formula, symmetry, case, functional, volume [Å^3/atom]
PtNi6CuAl8, Pmmm, -1% uniaxial strain along [001], PET-OMat-S (machine-learned potential), 12
Mg2Li, P-3m1, +0.75% axial strain in the [11-20] direction, PET-OMat-S (machine-learned potential), 22
VMnPSb, P3m1, at 2 GPa, DFT-PBEsol, 15
CeCu3GaAl, P2/m, +1.2% biaxial strain in the (010) plane, PET-OMat-S (machine-learned potential), 17
TaInAs2Cl2, Pm, -, optB88-vdW, 27
PtAg, P-6m2, +1.5% uniaxial strain along [0001], DFT-PBEsol, 16
HfGa2CaO6, R-3, at 3 GPa, MACE-MPA-0+D3(BJ) (machine-learned potential), 13
Mg6S3SeTe2, Pmm2, -, DFT-PBEsol, 26